DFT results

TaMo2ReSe8 in Pmm2, neutral Mo vacancy (VMo) (site 1 of 2), 24-atom supercell, elemental reference states; r2SCAN+rVV10; ΔE_f 4.16 eV
RuIn2 in P4/mmm, neutral In self-interstitial (In_i), 24-atom host supercell, In-rich regime; MACE-MPA-0 (machine-learned potential); ΔE_f 1.31 eV
V3Cr5 in P4/mmm, neutral Cr vacancy (Vac_Cr) (next to 8 V), 32-atom host supercell, Cr-rich regime; PBEsol; ΔE_f 2.92 eV
HfIrCu4 in F-43m, neutral Cu vacancy (VCu), 24-atom supercell, elemental reference states; r²SCAN; ΔE_f 1.04 eV
TiPt3SSe7 in Cm, neutral Pt vacancy (VPt) (site 1 of 3), 24-atom supercell, elemental reference states; SCAN+rVV10 (remark: doubtful: it includes the strain energy of another functional's geometry); ΔE_f 3.52 eV
CaIn2TiO6 in R3, neutral Ca self-interstitial (Ca_i), 40-atom supercell, elemental reference states; WC (remark: doubtful: it includes the strain energy of another functional's geometry); ΔE_f 0.67 eV
CuCrO2 in Cmcm, neutral Cr vacancy (VCr), 32-atom supercell, elemental reference states; r²SCAN; ΔE_f 6.32 eV
CaYPd8B2 in P-31m, neutral Pd vacancy (12-fold site), 36-atom cell, from the pure elements; HSE06 (remark: doubtful: it includes the strain energy of another functional's geometry); ΔE_f 1.84 eV
KNa2Ag3P2 in R-3m, neutral H interstitial, 32-atom cell, from the pure elements; r²SCAN; ΔE_f 1.03 eV
CdZn7Te8 in P3m1, neutral Te vacancy (VTe) (site 4 of 8), 48-atom supercell, elemental reference states; PET-OMAD-S+D3(BJ) (machine-learned potential); ΔE_f 1.67 eV
SrNiSnGe2 in I4mm, neutral Sr vacancy (VSr), 25-atom supercell, elemental reference states; PET-MAD-S 1.6 (machine-learned potential); ΔE_f 2.79 eV
In3AlP2Sb2 in Fmm2, neutral In-on-Al antisite, 32-atom cell, from the pure elements; PBEsol; ΔE_f 0.45 eV
HfNbPtS6 in P3m1, neutral Pt-on-Nb antisite defect (PtNb), 36-atom supercell, elemental reference states; HSE06+D3(BJ) (remark: doubtful: it includes the strain energy of another functional's geometry); ΔE_f 2.80 eV
Y4ZnGa3 in Pmm2, neutral Zn-on-Y antisite defect (ZnY) (next to 6 Ga and 1 Zn), 32-atom supercell, elemental reference states; HSE06 (remark: doubtful: it includes the strain energy of another functional's geometry); ΔE_f 1.95 eV
Mg2Cd2SeTe3 in C2, neutral Mg vacancy (VMg) (next to 1 Se and 3 Te), 32-atom supercell, elemental reference states; PBEsol (remark: doubtful); ΔE_f 3.76 eV
ZnAl5S8 in I-4m2, neutral S vacancy (VS) (next to 3 Al and 1 Zn), 28-atom supercell, elemental reference states; vdW-DF2 (remark: doubtful: it includes the strain energy of another functional's geometry); ΔE_f 2.33 eV
Mg2RhAl3 in P63/mmc, neutral Al-on-Rh antisite defect (AlRh), 36-atom supercell, elemental reference states; r²SCAN; ΔE_f 2.31 eV
Ra2MgF6 in I4/mmm, neutral Ra vacancy (VRa), 45-atom supercell, elemental reference states; HSE06 (remark: doubtful: it includes the strain energy of another functional's geometry); ΔE_f 14.53 eV
CuInSn in R-3m, neutral Cu vacancy, 24-atom cell, from the pure elements; r²SCAN; ΔE_f 0.31 eV
Nb3Cu in P4/nmm, neutral O interstitial defect (O_i), 32-atom host supercell, Cu-rich regime; vdW-DF2 (remark: doubtful: it includes the strain energy of another functional's geometry); ΔE_f -2.43 eV
ScAu4Zn2Al in R-3m, neutral Al-on-Sc antisite defect (AlSc), 32-atom supercell, elemental reference states; PBEsol; ΔE_f 1.58 eV
La2Ag3CuSn4 in P-4m2, neutral Sn vacancy (site 2 of 3), 30-atom cell, from the pure elements; r²SCAN (remark: doubtful: it includes the strain energy of another functional's geometry); ΔE_f 0.70 eV
Ba3MgAg2 in P4/mmm, neutral Ag-on-Mg antisite, 24-atom cell, from the pure elements; r2SCAN+SOC (remark: doubtful); ΔE_f -0.12 eV
Pb6SnSe7 in C2/m, neutral Pb-on-Se antisite (site 1 of 4), 42-atom cell, from the pure elements; vdW-DF2 (remark: doubtful: it includes the strain energy of another functional's geometry); ΔE_f 3.28 eV